Calculated properties

At the r2SCAN level, LaCoMnO6 [P312] shows a strain at the best simple match to Ni(111) that keeps its symmetry of 0.3 %.